First-principles data

- C$_{10}$H$_{12}$N$_{2}$O$_{8}$S$_{2}$ (P$\bar{1}$): r2SCAN+D3(BJ) formation energy -0.5 eV/atom
- O8 P1 Sc2 V1 (I$\bar{4}$m2), at 1.5 GPa: PBEsol volume 11 Å³/atom